DFT results

compound  space group  case  lab value  theory  remark  result
orthorhombic Sr2LaNbN4  No. 31  neutral point defect Sr(i), supercell size: 32 atoms  -  DD-r²SCANH  -  calculated widest gap near the Fermi level 1.816 eV; calculated gap between filled and empty levels 0.663 eV; net spin moment of the cell 2 μB; largest spin moment on one atom 0.045 μB
KHTe  P1  Se substituting for Te (3-fold site), 16.7% Se  -  r2SCAN  -  calculated widest gap near the Fermi level 0.462 eV; calculated gap between filled and empty levels 0.462 eV
LiNbO3-type MgTiO3  R3c  -  MgTiO3 (R-3): band gap = 3.7 eV (298 K)  PBEsol+SOC  -  calculated widest gap near the Fermi level 3.358 eV; calculated gap between filled and empty levels 3.358 eV
monoclinic ordered Cd0.5Hg0.5Te  No. 14  neutral point defect v(Cd), supercell size: 32 atoms  -  HSE06+D3(BJ)  -  calculated widest gap near the Fermi level 1.087 eV; calculated gap between filled and empty levels 1.087 eV
tetragonal Li2HgBr4  No. 111  point defect Sb(Hg), sublattice concentration 1/4  -  DD-r²SCANH  -  calculated widest gap near the Fermi level 2.781 eV; calculated gap between filled and empty levels 0.000 eV; net spin moment of the cell 1 μB; largest spin moment on one atom 0.480 μB
orthorhombic YAgSeTe  No. 35  neutral point defect v(Se), supercell size: 32 atoms  -  DD-PBE0  -  calculated widest gap near the Fermi level 1.532 eV; calculated gap between filled and empty levels 1.532 eV
orthorhombic CdZn2S3  No. 44  point defect Ag(Cd), sublattice concentration 1/5  -  HSE06  -  calculated widest gap near the Fermi level 2.551 eV; calculated gap between filled and empty levels 0.000 eV
rhombohedral Rb3LaCl6  No. 148  point defect Hf(La), sublattice concentration 1/4  -  r²SCAN0  -  calculated widest gap near the Fermi level 4.689 eV; calculated gap between filled and empty levels 2.823 eV; net spin moment of the cell 1 μB; largest spin moment on one atom 0.589 μB
cubic CaPbF6  No. 225  substitutional vanadium impurity at the Pb site, sublattice concentration 1/4  -  r²SCAN+rVV10  doubtful: the run may have ended in a false, metastable or unconverged electronic or spin state  calculated widest gap near the Fermi level 3.667 eV; calculated gap between filled and empty levels 0.000 eV
ZrSe2Br2  C2/m  neutral Se vacancy (site 2 of 2), 30-atom cell  -  GW (G0W0@r²SCAN)  -  calculated widest gap near the Fermi level 2.543 eV; calculated gap between filled and empty levels 2.543 eV
monoclinic ordered Hf2.5Zr0.5N2O3  No. 8  -  -  PBEsol  -  calculated widest gap near the Fermi level 2.997 eV; calculated gap between filled and empty levels 2.997 eV
monoclinic Ca6SeTe5  No. 12  -  -  r²SCAN+D3(BJ)  -  calculated widest gap near the Fermi level 1.992 eV; calculated gap between filled and empty levels 1.992 eV
trigonal CsScHgF6  No. 149  neutral point defect F(i), supercell size: 27 atoms  -  PBEsol  -  calculated widest gap near the Fermi level 3.453 eV; calculated gap between filled and empty levels 0.000 eV
monoclinic K2YScTe4  No. 10  neutral point defect v(K) (site 2 of 2), supercell size: 32 atoms  -  HSE06  doubtful: a missing or small moment may come from starting with too little spin, or none  calculated widest gap near the Fermi level 1.738 eV; calculated gap between filled and empty levels 0.000 eV
orthorhombic BeSiN2  No. 33  point defect Se(Be), 12.5% Se-doped  -  DD-RSH-CAM  -  calculated widest gap near the Fermi level 3.779 eV; calculated gap between filled and empty levels 3.779 eV
tetragonal ordered Ba0.5Sr0.5CuSF  No. 99  neutral point defect v(F), supercell size: 32 atoms  -  RS-DDH  -  calculated widest gap near the Fermi level 1.250 eV; calculated gap between filled and empty levels 1.103 eV; largest spin moment on one atom 0.041 μB
Ga2AlTe3  C2/m  neutral O interstitial, 36-atom cell  -  HSE06+D3(BJ)  -  calculated widest gap near the Fermi level 1.966 eV; calculated gap between filled and empty levels 1.966 eV
monoclinic Rb2Ag2GeS4  No. 15  point defect Cd(Ag) (site 1 of 2), sublattice concentration 1/8  -  PBEsol  -  calculated widest gap near the Fermi level 1.159 eV; calculated gap between filled and empty levels 0.000 eV
InHS  P-1  neutral H vacancy, 24-atom cell  -  HSE06+D3(BJ)  -  calculated widest gap near the Fermi level 2.131 eV; calculated gap between filled and empty levels 2.131 eV; net spin moment of the cell 1 μB; largest spin moment on one atom 0.911 μB
YFe2O4  P2/m  -  -  r²SCAN+rVV10  -  calculated widest gap near the Fermi level 0.918 eV; calculated gap between filled and empty levels 0.410 eV
tetragonal LiSr2CuO4  No. 123  neutral point defect v(Cu), supercell size: 32 atoms  -  PBE0-1/3  doubtful  calculated widest gap near the Fermi level 2.098 eV
rocksalt SrO  -  point defect Bi(Sr), sublattice concentration 1/16  undoped SrO (rock-salt, Fm-3m): band gap = 5.9 eV  DD-r²SCANH  -  calculated widest gap near the Fermi level 4.505 eV; calculated gap between filled and empty levels 0.000 eV
rhombohedral Pb2TiSnO6  No. 146  -  -  HSE06  -  calculated widest gap near the Fermi level 3.630 eV; calculated gap between filled and empty levels 3.630 eV
rhombohedral CsCdN3O6  No. 146  -  -  HSE06  -  calculated widest gap near the Fermi level 4.315 eV; calculated gap between filled and empty levels 4.315 eV
RbAlS2  Ama2  neutral Al vacancy, 48-atom cell  -  HSE06  -  calculated widest gap near the Fermi level 2.727 eV; net spin moment of the cell 1 μB; largest spin moment on one atom 0.190 μB
rhombohedral B5P3AsSb  No. 160  -  -  HSE06  -  calculated widest gap near the Fermi level 0.825 eV; calculated gap between filled and empty levels 0.825 eV
tetragonal CaSc2O4  No. 141  point defect Se(O), sublattice concentration 1/16  -  r2SCAN  -  calculated widest gap near the Fermi level 3.143 eV; calculated gap between filled and empty levels 3.143 eV
triclinic Sr2SbSnAs  No. 2  neutral point defect v(Sn), supercell size: 30 atoms  -  SOGGA11-X  -  calculated widest gap near the Fermi level 2.055 eV; calculated gap between filled and empty levels 2.055 eV
3R-MoS2  -  point defect Si(Mo), sublattice concentration 1/12  -  HISS  -  calculated widest gap near the Fermi level 0.273 eV; calculated gap between filled and empty levels 0.165 eV; net spin moment of the cell 2 μB; largest spin moment on one atom 0.502 μB
Cu2HgSnTe4  I-42m  -  -  r²SCANh  -  calculated widest gap near the Fermi level 0.446 eV; calculated gap between filled and empty levels 0.446 eV
monoclinic ordered Ga0.5Al0.5Cl2  No. 14  point defect Se(Cl) (site 2 of 4), sublattice concentration 1/16  -  HSE06  -  calculated widest gap near the Fermi level 2.635 eV; calculated gap between filled and empty levels 1.335 eV; net spin moment of the cell 1 μB; largest spin moment on one atom 0.288 μB
CoPO4  Pnma  -  -  mBEEF  not the ground state  calculated widest gap near the Fermi level 0.621 eV; calculated gap between filled and empty levels 0.621 eV